Simulation summary

Within r²SCAN+rVV10, ordered AlAs0.25P0.75 in P3m1, #156 is found to have an enthalpy of formation of -0.69 eV per atom.
The (110) surface of Pd2AuAl in P4/mmm was studied in r2SCAN, where its WF equals 4.80 eV.
Within r2SCAN, YIrZn in Pnma is found to have a bulk modulus B0 of 125 GPa.
KCr27S42 in P-3, #147 was studied in r2SCAN (remark: the magnetic order is undecided), where its magnetic moment per atom equals 0.79 μB per atom.
Ti9W2O24 in P2_1, #4 was studied in r²SCAN+U, where its ρ_calc equals 5.22 g/cm³ and its decomposition energy ΔEd (compound minus competing phases) equals 21 meV atom⁻¹.
Pr4Ru3Rh12Hg9B8 in C2/m was studied in r²SCAN, with faces that a learned potential relaxed and DFT didn't, where its 5 nm particle formation energy from slabs optimized with a machine learning potential rather than DFT equals -0.317 eV per atom.
A (11-1) slab of Pb3Pt2Sn3O16 in P2, #3 was studied in r2SCAN (remark: may be polar), where its surface formation energy equals 1.32 J m⁻².
Within r2SCAN, a (101) slab of EuGa14SiAs16 in I-42m, #121 is found to have a surface formation energy of 0.60 J m⁻².
Within r2SCAN, Cu2HgSnSe3S in Cm, #8 is found to have a magnetic moment per atom of 0.00 μB per atom.
A (001) slab of BaAg2GeS4 in I-42m, #121 was studied in r2SCAN, where its VBM depth below vacuum equals 5.27 eV.
Within r2SCAN, a (101) slab of o-Ni4B3 (slab: large) is found to have a r2SCAN-calculated nitrogen adsorption energy ΔE_N of -1.39 eV, a r2SCAN-calculated oxygen adsorption energy ΔE_O of -0.80 eV and a r2SCAN adsorption energy of N relative to that of O of -0.59 eV.
Within PBEsol, SrGeO2 in P2_1/m, #11 is found to have a bulk modulus B0 of 76 GPa.
Within r2SCAN, a (001) slab of MnCo5GeSi in Pmmn, #59 (slab: large) is found to have a r2SCAN-calculated oxygen adsorption energy ΔE_O of -0.21 eV.
Within r²SCAN+U, Co3Sb4O6F6 in R3, #146 is found to have a calculated energy gap of 2.95 eV.
A (0001) slab of Rh3SnGe2 in P6/mmm, #191 was studied in LDA, where its surface formation energy equals 1.55 J m⁻².
SrCdAs2 in Pnma, #62 (elements: metals) was studied in r²SCAN+rVV10, where its formation energy of the most stable exchange antisite pair equals 1.97 eV.